Simulation summary

wurtzite aluminium nitride, Zn-on-Al substitution paired with a Zn-on-Al substitution, charge +1, spin 3/2, about Cs symmetry, nucleus: Al with 4 N at 1.87 to 1.91 Å, 1.91 Å from the atom with the most spin, mean of 2 alike, the lower in isotropic coupling's size of 2 such by HSE (remark: the isotropic part lacks core polarization) -> aluminum-27 A-tensor principal value closest to zero -6.93 MHz, principal ²⁷Al hyperfine coupling of second-largest magnitude -7.96 MHz, ²⁷Al principal hyperfine constant A_ii (largest in magnitude) -8.01 MHz
amorphous In-Zn oxide (In:Zn = 5:1), O atom (bonded to 3 In and 1 Zn; 3.41 Å from the defect) at interstitial H (charge -1; as a hydroxyl; nearest metals Zn at 2.5 Å, Zn at 2.6 Å, In at 2.7 Å, In at 2.7 Å and In at 2.8 Å) by r²SCAN (remark: such values missed their lab check; a learned potential made the glass; it may ionize in a larger cell; metals trap two of the electrons, and in HSE06 such forms are almost never as stable as charge +1) -> ¹⁷O quadrupole coupling C_Q (eQV_zz/h) -1.00 MHz, quadrupolar asymmetry parameter η_Q 0.67
Hf₂Si₂O₅N₂ with an amorphous structure, reaction Si-N + HBr → Si-Br + H-N of one molecule with one Si-N bond, at one 1.75 Å bond picked for a low transition state and as typical, with the attacked Si bonded to 2 O and 2 N, and the leaving N to 3 Si at angles of 110° and 120° to the bond by transition-state theory on r2SCAN+rVV10 (remark: not checked against measurements; a learned potential made the glass; other bonds change too; may be several orders of magnitude too high; the search is unsure in glasses with a metal; the attacked bond doesn't fully break; a higher saddle may lie on the way; no tunnelling or back reaction) -> lg r at 25 °C (reaction frequency r per bond in s⁻¹, gas uptake equilibrated at 1 bar) -25.5
adsorbate-free Ru(0001), band of the up-and-down vibration of H bonded to three Ru (one mode per cell) at the reacting site after the step Pt(MeCp)Me3 → C9H15Pt* + H* (Pt(MeCp)Me3 dissociates at a C-H bond of the ring's methyl), 1.0 nm² cell by GGA-PBEsol (remark: not checked against measurements; the product may have lower forms) -> infrared intensity per cell for polarization perpendicular to the surface 0.1 km/mol
Br-covered Ti(0001) (3.4 Br atoms per nm² on the terrace), etch step *TiBr2 + *Br → TiBr3(g) (the Ti is an adatom, and takes Br from the terrace), 1.19 nm² cell by RPBE//r2SCAN+rVV10 (remark: not checked against measurements; its electronic state is in doubt; r2SCAN+rVV10's magnetism here may be an artefact; the open-shell product is less sure) -> overall reaction energy to the desorbed products 3.47 eV, energy of the desorbed gaseous product relative to its adsorbed state 3.42 eV
N replacing Si near the interface of SiO₂ on Si(001), 8.9 Å into the Si from interface 1, at a site bonded to 4 Si by HSE (remark: one site in one model; this method missed its lab check) -> isotropic part of the 29Si hyperfine tensor at the atom with the largest spin, charge state 0 -236.5 MHz
baddeleyite-type hafnium(IV) oxide, W-on-Hf substitution paired with H at an interstitial site, charge -1, spin 1, about C1 symmetry by PBEsol on HSE06 geometries -> combined contribution of all hydrogen atoms to the net spin magnetisation 0.08 electrons, combined contribution of all hafnium atoms to the net spin magnetisation 0.13 electrons, combined contribution of all oxygen atoms to the net spin magnetisation 0.46 electrons, combined contribution of all tungsten atoms to the net spin magnetisation 1.32 electrons
alpha-aluminum(III) oxide (R3̄c), N-on-O substitution paired with a Zr-on-Al substitution, charge +1, spin 1/2, about C1 symmetry, nucleus: O with 3 Al at 1.85 to 2.01 Å and 1 Zr at 1.97 Å, 4.07 Å from the atom with the most spin by HSE -> oxygen-17 hyperfine interaction tensor eigenvalue closest to zero -1.75 MHz, oxygen-17 hyperfine interaction tensor eigenvalue with the middle absolute value -1.87 MHz, ¹⁷O principal hyperfine coupling constant (largest in magnitude) -10.8 MHz, core correction A_1c to the ¹⁷O Fermi-contact hyperfine coupling 2.38 MHz